DFT results

[r2SCAN+rVV10] hexagonal intermetallic ScZr3In3 (space group No. 176), (0001) surface plane, film thickness 4.9 Å: vacuum work function = 4.1 eV
[HSE06] rhombohedral cesium lanthanum telluride CsLaTe2 (space group No. 160): electron effective mass m* = 0.57 m_e
[MACE-MPA-0 (machine-learned potential)] tetragonal calcium platinum aluminum germanide CaPt2AlGe (space group No. 129), (100) surface plane, film thickness 4.1 Å: surface energy = 0.9 J/m^2
[PBEsol] tetragonal intermetallic Zr4NbGa3 (space group No. 140): volume per atom = 19 A^3/atom
[HSE06] tetragonal Ag2BeSiSe4 (space group No. 82): calculated largest energy gap near the Fermi level = 2.463 eV, calculated E_gap (HOMO-LUMO) = 2.463 eV
[SOGGA] Zr2NbVN4 (space group P1): volume per atom = 11 A^3/atom
[LDA] NiCu2In (space group P4/mmm), Sn substituting for In, 1 in 8 (remark: doubtful: it includes the strain energy of another functional's geometry): substitutional energy = -0.1 eV
[PBEsol] trigonal V3TiC2P2 (space group No. 156): formation energy from the elements = -0.9 eV atom⁻¹